DFT results

InP, S_{P}–Mg_{In} complex, charge 0, atom: S with 1 Mg at 2.53 Å and 3 In at 2.62 Å, part of the defect by r2SCAN meta-GGA -> Bader charge of S (ground state) -1.03 e
tungstenite (WS₂) (P6₃/mmc), V_{S}–Mo_{W} complex, 2H polytype, at the measured lattice, charge 0, atom: S with 2 W at 2.36 Å and 1 Mo at 2.37 Å, 2.4 Å from the defect by r2SCAN meta-GGA -> Bader charge of S (ground state) -0.67 e, change in the Bader charge of S (from the perfect crystal) 0.01 e
monoclinic HfO₂, Cuᵢ–S_{O} complex, charge -1, on the O site with 3 Hf at 2.04 to 2.14 Å, atom: S with 4 Hf at 2.38 to 2.69 Å, 1 Cu at 2.49 Å and 7 O at 2.57 to 3.00 Å, part of the defect by r2SCAN meta-GGA -> Bader charge of S (ground state) -1.09 e
Ir(111)-(2×2) with 0.25 ML of O in fcc sites, S atom (in OS; bonded to O, and to O and Ir of the surface) of reacted SOCl2 (split into ClOS (on Ir and O) and Cl (on Ir)), surface concentration Γ = 0.98 nm⁻² by r2SCAN on r2SCAN+rVV10 geometries (remark: other products may be lower) -> Bader charge of S (ground state) 2.19 e, Bader charge of S (with the core hole, counting its charge) 1.58 e, adsorbate's gain of Bader electrons with the core hole (which overstates the charge transfer) 1.34
4H-SiC (P63mc), S on C's site next to a vacancy of C, 4H polytype, charge +2, on the C site with 4 Si at 1.89 Å and the C site with 4 Si at 1.88 to 1.90 Å, atom: S with 4 Si at 2.17 to 2.39 Å, part of the defect by r2SCAN meta-GGA -> Bader charge of S (ground state) -1.53 e